According to B3LYP-D4/C-PCM, the second transition state in the aqueous cleavage of the Si-Si bond of Si(SiH3)2(OH)-SiH3 (a cluster model of silicon) by water (helped by HF) (3 further explicit waters, etchant at 1 mol/L, associative path; at this point: Si-Si breaks and 2 H transfers) has a Si(central)–Si(leaving) bond length of 3.568 Å and an imaginary frequency magnitude of 42 cm^-1. At the r2SCAN-D4//ωB97X-D3(BJ) level, the gas-phase dissociative ionization e⁻ + Nb(NtBu)H2 → NbH2 + NtBu⁺ (rearranged) + 2 e⁻ (remark: not checked against measurements) shows an E_th (thermochemical, 0 K) of 11.45 eV. According to DFT-r2SCAN, an In atom (bonded to 5 O; 3.84 Å from the defect) at an O vacancy (charge 0; the missing O was bonded to 1 In and 2 Ga; nearest metals Ga at 1.4 Å, Ga at 2.0 Å, In at 2.1 Å, Ga at 3.4 Å and Ga at 3.4 Å) in amorphous InGaO_x (In/Ga = 1/2) (remark: such values missed their lab check, which had only other elements; a learned potential made the glass) has a ¹¹⁵In C_Q of -305 MHz and an EFG asymmetry parameter η of 0.57. According to DFT-HSE06, an O vacancy plus 2 extra H atoms near the interface between (001)-oriented bixbyite In₂O₃ and an amorphous Al₂O₃ overlayer (at a depth of 2.4 Å from interface 1 in bixbyite In₂O₃) (remark: one site in one model; not checked against measurements) has a total energy gain from adding 2 free H atoms, charge state +2 throughout of 5.23 eV, a total energy gain from adding 2 free H atoms, charge state 0 throughout of 3.98 eV and a binding energy (positive if bound) relative to 2 free H atoms (Fermi level at the CBM of bixbyite In2O3) of 5.23 eV. At the HSE06+rVV10 on r2SCAN+rVV10 geometries level, one Au atom on free-standing monolayer h-BN with a single B vacancy, at 4% biaxial tension (initial adsorption site, periodic layer of 71 atoms per supercell) shows a highest occupied level relative to vacuum on the atom side of -6.24 eV and an ε_LUMO relative to E_vac on the atom's side of -3.81 eV. At the scalar-relativistic LDA level, the Na + Ag system (two neutral atoms in free space) (lowest state identified, atoms colliding head-on, vs. initial relative kinetic energy) (remark: not checked against measurements) shows a distance of closest approach r_0 at E = 1 eV of 1.794 Å, a distance of closest approach r_0 at E = 3 eV of 1.671 Å, a distance of closest approach r_0 at E = 10 eV of 1.460 Å, a distance of closest approach r_0 at E = 30 eV of 1.232 Å, a distance of closest approach r_0 at E = 100 eV of 0.971 Å and a distance of closest approach r_0 at E = 300 eV of 0.725 Å. At the HSE06 on r2SCAN geometries level, an O atom (bonded to 3 In and 1 Zn; 3.88 Å from the defect) at interstitial H (charge -1; as H on metal; nearest metals Ga at 1.6 Å, Ga at 2.1 Å, Ga at 3.1 Å, In at 3.2 Å and In at 3.2 Å) in amorphous 3:1:1 indium-gallium-zinc oxide (remark: such values missed their lab check; a learned potential made the glass; usually not the lowest form at this charge) shows an electric quadrupole coupling constant C_Q of the O-17 nucleus of 4.16 MHz. At the rev-vdW-DF2 level, Ru in place of one Sc atom 0.2 Å below the Al/Sc-terminated Al3Sc(111) surface shows a perpendicular height of ruthenium measured from the outermost atoms of the clean surface of -0.66 Å, an off-center displacement of Ru of 0.42 Å, a distance from the ruthenium atom to its nearest aluminum neighbor of 2.53 Å, a q_Bader(Ru) of -2.22 e and a largest atomic displacement in the host lattice of 0.11 Å. At the DFT-r2SCAN level, Si_N at the inversion domain boundary with the IDB* structure on the (101̄0) plane in indium nitride [P6₃mc, No. 186] (in the q = -1 charge state) (remark: not checked against measurements) shows a segregation energy at the site closest to the fault plane (negative = bound) of 0.172 eV and a segregation energy at the lowest-energy site near the fault (negative = bound) of -0.006 eV. At the rev-vdW-DF2//r2SCAN+rVV10 level, the reaction N-H* + MoO2Cl2 → N-MoO2Cl* + HCl (first ligand exchange) on silicon (100)-(2×1) surface passivated with one NH₂ and one H per dimer, NH₂ groups in a line on one side of the dimer row (A = 1.18 nm² per surface cell) (remark: not checked against measurements) shows a binding energy before reaction (negative if bound) of -1.07 eV, a ΔE_rxn from the separated reactants to the separated products of -0.01 eV, a reaction energy to the adsorbed product state, referenced to the separated reactants, before desorption of -0.87 eV and an E_des of the gaseous product of 0.86 eV. At the RPBE ΔSCF on r2SCAN+rVV10 geometries level, a P atom (bonded to 3 H, and to Co of the surface) of intact adsorbed PH3 on clean CoSi₂(111) surface with Si–Co–Si trilayer termination (coverage 0.91 × 10¹⁴ cm⁻²) (remark: not checked against measurements) shows an E_B(P 2p3/2) + Φ(adsorbate-free surface) − E_B(P 2p3/2 of P bonded to 3 H in gas-phase PH₃) of -1.23 eV. At the LAK on r2SCAN geometries level, a Ga atom (with a share of the trapped electrons; neighbours O at 1.88, 1.92 and 2.00 Å; nearest metal In at 2.82 Å; 1.39 Å from the defect) at an O vacancy (charge 0; the missing O was bonded to 1 In, 1 Ga and 1 Zn; nearest metals Ga at 1.4 Å, In at 1.8 Å, Zn at 2.5 Å, In at 3.5 Å and In at 3.5 Å) in amorphous 1:1:4 indium-gallium-zinc oxide (remark: such values missed their lab check; a learned potential made the glass) shows a NQCC C_Q for Ga-71 of 22.0 MHz and an EFG asymmetry parameter η of 0.47. At the RPBE//rev-vdW-DF2 level, BH overlayer on Mo(110) (in-plane cell area 1.12 nm²) shows an average formation energy per adsorbate at a coverage of 22.3 nm⁻², relative to gas-phase BH₃ and H₂ of -1.16 eV. At the DFT-PBEsol level, the solute Si on the (111) surface of Cu [Fm-3m] (unreconstructed, with the B step (close-packed, with a triangular microfacet), on the vicinal (332) surface with terraces 11.7 Å wide, one Si per 7.6 Å of step, with Si as an adatom on the terrace, in an hcp hollow) (remark: converged only to about 0.04 eV) shows a work function minus that of the bare surface of 0.02 eV. At the transition-state theory with Eckart tunneling on PBE0-D3(BJ)//ωB97X-D3(BJ) level, the gas-phase reaction Hf(CH3O)3Cp + Si(OH)2(OSiH3)2 → Hf(OSi(OH)(OSiH3)2)(CH3O)2Cp + CH3OH (second reactant: a molecular model of a geminal silanol; surface modeled: silica) (remark: not checked against measurements; overstated, as the saddle lies below the reactants) shows a log10 k at 100 °C (high-pressure limit, k in cm³ molecule⁻¹ s⁻¹) of -13.1, a log10 k at 200 °C (high-pressure limit, k in cm³ molecule⁻¹ s⁻¹) of -14.3, a log10 k at 300 °C (high-pressure limit, k in cm³ molecule⁻¹ s⁻¹) of -15.0 and a log10 k at 400 °C (high-pressure limit, k in cm³ molecule⁻¹ s⁻¹) of -15.4. At the r2SCAN with HSE06 band edges level, a substitutional P impurity at the O site in magnesium oxide (remark: the host's gap may be too narrow; this method missed its lab check) shows a trap level E_t − E_v (1+/0) of 2.32 eV, a trap depth E_c − E_t (1+/0) of 4.22 eV, a trap level E_t − E_v (0/1−) of 3.34 eV and a trap depth E_c − E_t (0/1−) of 3.20 eV. At the ωB97M-V/C-PCM//B3LYP-D4 level, the wet-etch step in which aqueous F⁻ breaks the Ge-Si bond of the SiGe cluster model Ge(SiH₃)₂(OH)-SiH₃ (with 3 extra explicit water molecules and 1 M etchant, via an associative route) (remark: this method missed its lab check; the change with temperature is unreliable; ωB97M-V's barriers for Ge and SiGe are far above those from measured etch rates) shows a decadic logarithm of the Eyring–Polanyi rate per bond in s⁻¹ at 80 °C with etchant at 1 mol dm⁻³ of -8.8. According to a collision-limit estimate on CCSD(T)//PBE0-D3(BJ), the gas-phase reaction PMe2F → PMe2 + F (remark: not checked against measurements) has a log10 of the upper limit to the high-pressure-limit rate constant (s⁻¹) at 200 °C of -37.4, a log10 of the upper limit to the high-pressure-limit rate constant (s⁻¹) at 300 °C of -27.9 and a log10 of the upper limit to the high-pressure-limit rate constant (s⁻¹) at 400 °C of -21.2. According to RPBE ΔSCF on r2SCAN+rVV10 geometries, a surface Rh atom (bonded to 9 Rh, and to 2 C of the adsorbate; 0.2 Å above the adsorbate-free surface's top heavy atom; one of 2 alike) beside reacted dicobalt hexacarbonyl tert-butylacetylene (split into C10H10Co2O4 (on Rh) and 2 × CO (on Rh)) on bare Rh(111) (coverage 1.01 per nm²) (remark: its lab check passed, but had no case like this; other products may be lower) has a Rh 3d5/2 core-level binding energy (CLBE, Fermi-level reference, aligned to one measured peak) of 307.01 eV and a ΔBE(Rh 3d5/2) vs. the substrate peak of -0.21 eV. According to r2SCAN-D4//ωB97X-D3(BJ), the gas-phase ion-pair formation e⁻ + ZnMe(vinyl) → ZnMe⁺ + C2H3⁻ + e⁻ (remark: not checked against measurements) has an E_th (thermochemical, 0 K) of 10.23 eV. At the rev-vdW-DF2 with HSE06 band edges level, a substitutional O impurity at the N site in aluminum nitride (chemical potentials referenced to the elemental phases) (remark: not checked against measurements) shows a midgap formation energy of -2.16 eV and a ground-state defect charge for E_F − E_V = E_g/2 of 1 e. According to DFT-r2SCAN, As on N's site in α-Si3N4 [P31c] (on the 6c site with 3 Si neighbours at a mean 1.73 Å) (remark: this charge state isn't settled) has a nearest-neighbour distance d_NN of As (neighbour: Si), charge -4 of 2.34 Å and an off-centre displacement of the As atom at charge -4 of 2.03 Å. According to rev-vdW-DF2//r2SCAN+rVV10, the reaction O-Hf(OMe)3* → O-HfH(OMe)2* + H2C=O (β-hydride elimination; following O-H* + Hf(OMe)4 → O-Hf(OMe)3* + MeOH; the grafted Hf is bonded to one O and one OH of the surface) on α-cristobalite SiO₂(101) terminated by 4.9 non-geminal single silanol groups per nm² (A = 1.63 nm² per surface cell) (remark: not checked against measurements; the saddle may be that of another motion) has an activation energy E_a of 2.40 eV, an E_a,rev (from adsorbed products) of 0.13 eV and a maximum uphill energy along the full pathway through desorption, from any state to any later one of 2.91 eV. At the DFT-HSE06 level, an O vacancy near the interface of monoclinic HfO2(001) on amorphous SiO2 (6.2 Å into the amorphous SiO2 from interface 1, at a site bonded to 2 Si, Fermi level at the VBM of monoclinic HfO2, against O2 molecules) (remark: one site in one model; includes a wider rearrangement of the stack; not converged with the cell's size; not checked against measurements) shows an E_form(q = +2) of -2.58 eV.